DFT results

reaction Si2Cl6* → 2 SiCl3* on Mo/Si-terminated tetragonal MoSi2(110); r2SCAN+rVV10//rev-vdW-DF2 (remark: not checked against measurements); energy of reaction with all species adsorbed separately: -1.01 eV